DFT results

DFT (r2SCAN) gives Mg2UO2(PO4)2 [C2/m] an energy separation between the two highest valence bands of 0.01 eV.

DFT (r2SCAN) gives Sc5Ni4Ru [P4/mmm] a λ_dip (reflectance) of 540 nm and a reflectance at the dip minimum of 35 %.